InGaN2 (space group P3m1) | PBEsol | hole conductivity effective mass (directional harmonic mean): 0.140 m_0
Ba2HfPbO6 (space group Cmmm), fixed Sr2HfPbO6 cell | r2SCAN (remark: doubtful) | hole conductivity effective mass (directional harmonic mean): 0.564 m_0
Pb3ZnSeTe3 (space group R3m) | AM05 | hole conductivity effective mass (directional harmonic mean): 0.518 m_0
manganese selenophosphate (space group R-3), [11-20]–[1-100] shear strain: +4.5% | LDA (remark: doubtful) | hole conductivity effective mass (directional harmonic mean): 1.017 m_0
K2NiF4-type Sr2ZrO4, -3% (001) biaxial strain | r2SCAN | hole conductivity effective mass (directional harmonic mean): 1.455 m_0 | strain energy per atom: 26.45 meV atom⁻¹ | mean in-plane stress σ∥ (positive = tensile): -9.514 GPa
ordered Mg0.25Zn0.75O (space group Pmm2), uniaxially strained by +1.6% along [100] | r2SCAN (remark: doubtful) | hole conductivity effective mass (directional harmonic mean): 0.715 m_0
Ge2SiN4 (space group Cc), +3% biaxial strain in the (100) plane, other dimensions held | LDA (remark: doubtful) | hole conductivity effective mass (directional harmonic mean): 1.404 m_0
Cd5Hg2S7 (space group R3m) | PBEsol | hole conductivity effective mass (directional harmonic mean): 0.160 m_0
BaPbF2Br2 (space group R-3m) | PBE (remark: doubtful) | hole conductivity effective mass (directional harmonic mean): 2.662 m_0
CsRbMgSe2 (space group P-4m2) | PBEsol | hole conductivity effective mass (directional harmonic mean): 2.285 m_0 | Voigt–Reuss–Hill shear modulus: 9.64 GPa | Hill-averaged Young's modulus: 25.58 GPa | elastic stiffness c11: 33.10 GPa | elastic stiffness c12: 23.93 GPa
ordered Si0.625Ge0.375 (space group P-43m) | revPBE | hole conductivity effective mass (directional harmonic mean): 0.167 m_0
Ba3ZrTi2O9 (space group Cmm2), +1.6% (100) biaxial strain | PBEsol (remark: doubtful) | hole conductivity effective mass (directional harmonic mean): 1.203 m_0